SrAg2Si2 [I4/mmm, no. 139] was studied in DFT (PBE), where its formation energy equals -0.30 eV per atom.

Within DFT (r2SCAN), rutile-type CaBr2 [P4_2/mnm, no. 136] is found to have a lattice constant a of 6.809 angstrom, a length of lattice vector c of 4.360 angstrom, a D_calc of 3.284 g cm⁻³, a mean NN distance of 2.897 angstrom and a shortest interatomic distance of 2.897 angstrom. Experimentally, CaBr2 (orthorhombic, Pnnm) has a density of 3.353 g/cm³ (298 K).

Within DFT (r2SCAN), the (1 1 1) face of cubic Ag2O [Pn-3m, no. 224] (t_film = 5.6 Å) is found to have an E_vac − E_CBM of 4.57 eV.

Within DFT (PBE), the (0 1 0) face of In2AlPAs2 [Cm, no. 8] (t_film = 6.3 Å) is found to have an ionization potential (IP) of 5.20 eV.

Y2Lu2S5O [C2, no. 5] was studied in DFT (r2SCAN), where its calculated electronic band gap equals 2.73 eV.

A neutral germanium-on-tin antisite (Ge_Sn) (next to 3 Ge and 1 Sn) in SnGe3 [P1, no. 1] (24-atom host supercell, Sn-rich regime) was studied in PET-OMAD-S (machine-learned potential), where its E_form equals -0.22 eV.

The (1 1 0) face of InGa [Pm-3m, no. 221] (t_film = 12.5 Å) was studied in PET-OMat-S (machine-learned potential), where its E_surf equals 0.30 J m-2.

Within DFT (PBEsol), the (10-10) face of ZrTa2C3 [P-3m1, no. 164] (t_film = 8.3 Å) is found to have a work function Φ of 4.50 eV.

A nanosheet of MoWS4 [C2/m, no. 12] (1L) was studied in DFT (r2SCAN), where its E_vac − E_CBM equals 4.11 eV.

Within DFT (LDA), the (11-20) face of NiAs-type CrSb [P6_3/mmc, no. 194] (t_film = 8.0 Å) is found to have a work function Φ of 4.75 eV.

Within DFT (LDA), the (0 0 1) face of γ-TiCu [P4/nmm, no. 129] (t_film = 17.8 Å) (remark: doubtful: it includes the strain energy of another functional's geometry) is found to have an E_surf of 2.84 J m-2.

Within DFT (PBE), V12CdHgGe2 [Fm-3, no. 202] is found to have a calculated electronic band gap of 0.00 eV.